DFT results

We ran r2SCAN meta-GGA on VCr5Pd2 in P-4m2 and found that its arithmetic mean of the Voigt and Reuss shear moduli is 67.91 GPa, its E_Hill is 185.1 GPa, its highest Γ-point phonon frequency of the simulation cell is 275.4 cm^-1, its Poisson's ratio νH in the Hill approximation is 0.363, its speed of sound (longitudinal, polycrystalline) is 6.048 km/s and its aggregate shear-wave velocity VS is 2.808 km/s.
When Ta8Ag in I4/mmm is calculated with EAM (force field), the arithmetic mean of the Voigt and Reuss shear moduli is 63.38 GPa, the E_Hill is 169.3 GPa, the elastic stiffness constant C11 is 228.8 GPa, the elastic stiffness constant C12 is 143.2 GPa, the elastic stiffness constant C13 is 142.2 GPa and the elastic stiffness constant C33 is 229.3 GPa.